First-principles data

| Formula | Symmetry | Case | Method | Electron affinity [eV] |
|---|---|---|---|---|
| scheelite-type MoBaO4 | - | (001) surface plane, 9.5 Å film | r²SCAN+rVV10 | 2.79 |
| HgTl2Br4 | C2/m | (001) surface plane, 7.7 Å film | TASK | 2.72 |
| Ge3S2I2 | C2/m | 2D sheet, 1 layer | r²SCAN+rVV10 | 4.06 |
| Zn2Pd3O8 | C2/m | (110) surface plane, 10.0 Å film | rMS-RPBEl | 5.71 |
| AuYO2 | P63/mmc | (10-10) surface plane, 15.3 Å film | r2SCAN | 2.61 |
| Si2CGe | Fmm2 | (110) surface, 13.0 Å film | PBEsol | 4.56 |
| PbMgBr4 | P2/m | 2D sheet, 1 layer | rVV10 | 3.87 |
| Li2SrSe2 | P-3m1 | (11-20) surface, 6.4 Å film | SG4 | 2.13 |
| lapieite (NiCuSbS3) | - | (010) surface plane, 3.7 Å film | vdW-DF2 | 5.31 |
| BaAs2Te2Se6 | P-1 | (110) surface plane, 4.3 Å film | PBEsol | 3.65 |
| HgZn3STe3 | Amm2 | (010) surface, 21.2 Å film | HSE06 | 4.74 |
| CrFrSe2 | R-3m | (11-20) surface plane, 7.7 Å film | HISS | 2.61 |